Compound  Functional  Remark  E_d − E_F (outermost-layer W atoms) [eV]
W(110), with half a layer of O in threefold hollows (2×1)  r²SCAN+rVV10  -  -0.15
one layer of pseudomorphic W on Ta(110)  r²SCAN+rVV10  the added element's arrangement is assumed  0.43